the first transition state in the aqueous cleavage of the Sn-O bond of Sn(OH)-OSnOH (a cluster model of SnO) by HF, 3 further explicit waters, etchant at 1 mol/L, a path on which the metal first binds the new group; at this point: Sn-F forms by ωB97M-V/SMD//B3LYP-D4 => WBI(Sn–O_leaving) 0.47, IAO-derived charge of the tin center 1.16 e, IAO charge on the leaving O -0.87 e, Wiberg bond index of the forming Sn–F bond 0.12